DFT results

formula & symmetry & functional & volume [Å³/atom] \\
\hline
ordered Mg₀.₅Hg₀.₅S & P-4m2 & DFT (PBEsol) & 23.9 \\
In3GaAs4 & R3m & r2SCAN meta-GGA & 27.1 \\